Simulation summary

With a constant relaxation time in r2SCAN, we obtain for CdZnSnSb2Te (P3m1) (temperature: 300) a Seebeck coefficient without doping at 300 K of -34 μV/K.